Calculated properties

According to r2SCAN+rVV10, magnesium mercury cadmium selenide (MgHg₂Cd₂Se₅) (space group No. 5) has a magnetic moment per atom of 0.00 μ_B/atom.
At the PET-MAD, on structures that it relaxed and DFT didn't level, a (001) slab of Ba-Pt-Al compound BaPt₂Al (space group No. 59) (remark: on (001), O next to Ba, H to Pt) shows a co-adsorption energy of neighbouring H₂O fragments from a machine-learning interatomic potential at its own optimised geometries of -1.52 eV.
According to HSE06, zircon-type TbAsO₄ (remark: 4f levels left out) has a calculated direct gap Eg^dir of 6.08 eV and a calculated fundamental gap including spin–orbit effects of 6.08 eV.
According to r2SCAN+rVV10, RuGa₁₅Si₈Te₈ (space group No. 5) (remark: the magnetic order is undecided) has a magnetic moment per atom of 0.03 μ_B/atom.
At the the study of doping limits (r2SCAN+rVV10, against HSE06's band edges) level, Hg3CdS4 (space group I-42m) shows an n-type doping limit below the conduction band minimum of -0.76 eV and a p-type Fermi-level pinning energy above the valence-band maximum of -0.09 eV.
At the r2SCAN level, a (211) slab of Mg-Co-Al compound MgCoAl₄ (space group No. 51) (NM calculation) shows a work function Φ of 4.26 eV.
At the r2SCAN level, BaZn2O3 (space group Cmc21) shows an average volume per atom of 14.9 A^3/atom.
At the r2SCAN level, the Sc-Ti-Sn compound ScTiSn (space group No. 139) shows an average volume per atom of 21.8 A^3/atom.
At the r2SCAN level, N as a dilute alloying solute in zirconium tantalum carbide (ZrTa₅C₆) (space group No. 12) shows a solution energy of N on the C site of -1.44 eV, a ΔH_sol(N on C site) at saturation of 0.62 eV and a volume change per N atom substituting for C of -0.7 Å³.
According to r2SCAN, rubidium lithium telluride (RbLiTe) (space group No. 129) has an incompressibility of 19 GPa.
At the r2SCAN+rVV10 level, Ba2Cu2ThTe5 (space group C2/m) shows an average volume per atom of 31.7 A^3/atom.
At the r2SCAN+U level, NiGeO₂ (space group No. 4) shows a formation enthalpy of -1.15 eV/atom.
At the r2SCAN level, the Ca-Sc-Bi compound CaScBi (space group No. 129) shows a largest site-resolved magnetic moment of 0.67 μ_B, a μ0M of 0.00 T, an abs(P(EF)) of 0.00 % and an energy change from FM to the most stable non-FM ordering of -5 meV per magnetic atom.
According to r2SCAN, Er2Ni3Si5 (space group Ibam) has a mean energy for a set of vacant lattice sites of 1.35 eV.
According to r2SCAN, a (010) slab of hafnium zirconium nitride (HfZr₂N) (space group No. 36) has a F adsorption energy (r2SCAN) of -2.983 eV.
At the r2SCAN level, Cd31MoO16Te16 (space group C2) (remark: the magnetic order is undecided) shows a largest site-resolved magnetic moment of 0.50 μ_B, a μ0M of 0.01 T, an abs(P(EF)) of 3 % and an energy change from FM to the most stable non-FM ordering of 0.0 meV per magnetic atom.